Simulation summary

Q: What does HSE06 give for Cu4Zn2Sn2Se7S in #1 (at 1.5 GPa)?
A: The computed lowest direct band-gap energy E_dir is 0.813 eV.